Calculated properties

## 4H-SiC [#186], complex of the carbon vacancy and substitutional germanium on the silicon site, 4H polytype, charge -1, spin 1/2, on the hexagonal site of C and the hexagonal site of Si, about C1 symmetry, nucleus: Si with 3 C at 1.89 to 2.00 Å and 1 Si at 2.56 Å, 3.07 Å from the atom with the most spin
HSE06 results
remark: the isotropic part lacks core polarization
isotropic hyperfine constant a(²⁹Si): -43.0 MHz
anisotropic HF interaction constant b for ²⁹Si (defined by A∥ = a + 2b): -4.81 MHz

## oxygen vacancy with incorporated hydrogen near the interface between amorphous Al₂O₃ and the amorphous In₃GaZn₂O₈ beneath it, in the amorphous In₃GaZn₂O₈, 6.7 Å away from interface 2
HISS results
remark: one site in one model; the defect moves or rebonds away from this site; a lower structure may be missing; the passivant doesn't stay bonded at the defect; includes a wider rearrangement of the stack; not checked against measurements
binding energy with respect to atomic H (positive = exothermic binding) at EF = EV of amorphous In₃GaZn₂O₈: 5.55 eV
E_bind of H (isolated-atom reference, positive = stable against loss of the atom), EF at mid-gap of amorphous In₃GaZn₂O₈: 3.96 eV
binding energy of H relative to a free H atom (positive if bound), Fermi level at the CBM of amorphous In₃GaZn₂O₈: 2.36 eV

## OH⁻-mediated Si–N bond breaking in the Si(NH₂)F₂-N(SiH₃)₂ cluster model of silicon nitride in water, associative pathway, 3 additional explicit waters, etchant concentration 1 mol/L
ωB97M-V/SMD//B3LYP-D4 results
remark: this method missed its lab check
reactant-complex free energy at 25 °C, referenced to the free reactants: 30.1 kJ/mol
G(TS1) − G(separated reactants) for Si–O bond formation with H transfer at 25 °C: 45.1 kJ/mol
Gibbs energy change from the separated reactants to the first intermediate (adduct) at 25 °C: -52.2 kJ/mol
Gibbs free energy change from the isolated reactants to the second transition state (involving 2 H transfers) at 25 °C: -12.3 kJ/mol
G(INT2, adduct) − G(separated reactants) at 25 °C: -13.4 kJ/mol
Gibbs free energy of TS3 (Si–O bond formation with H transfer) relative to the separated reactants at 25 °C: 10.1 kJ/mol

## uncovered (111) face of copper, band of the rock of CH3 bonded to C (mixed with the C-C stretch of CH3 bonded to C; one mode per cell) at the reacting site after the step EtSH → SEt* + H* (EtSH dissociates at a bond to H), supercell cross-section 0.9 nm²
r2SCAN+rVV10 results
remark: not checked against measurements; the product may have lower forms
infrared intensity per cell for polarization perpendicular to the surface: 4.7 km/mol

## the reaction SiH2CH3* → SiHCH3* + H* on Si-terminated IrSi(011) (axes b < a < c)
r2SCAN+rVV10//rev-vdW-DF2 results
remark: not checked against measurements
surface reaction energy ΔE, each adsorbate in its own cell: -0.36 eV

## the reaction Al(CH3)3* → Al(CH3)2* + CH3* on Al-terminated θ-CuAl2(001) precovered with 5.5 Cl per nm², 1.46 nm² cell
optB88-vdW//rev-vdW-DF2 results
remark: the same calculation in rev-vdW-DF2 missed its lab check on clean surfaces' barriers; the surface itself rearranges; the layer rearranges into a higher form than its reference, and a lower one may exist
forward activation barrier from the adsorbed reactant: 0.49 eV
TS energy vs. gas-phase reactant: -0.48 eV

## the reaction Ru(cyclo[C(C(CH3)2)CHCHC(CH3)CHCH])(chd)* → Ru(chd)* + cyclo[C(C(CH3)2)CHCHC(CH3)CHCH]* on Ru(0001), chd: 1,3-cyclohexadiene
RPBE//rev-vdW-DF2 results
remark: a bond is so stretched that an adsorbate may be little more than its pieces; the path may not begin at the reactant's pose; no saddle was found on the path
E_max(proposed path) − E(adsorbed reactant): 0.00 eV

## a CuInP2S6-type monolayer of CuInP2Se6, in a form that is antipolar, with alternate rows of cells reversed, on the polar form's lattice
GGA-PBEsol results
remark: not checked against measurements
relative energy with respect to the polar structure: 6.9 meV per 10-atom cell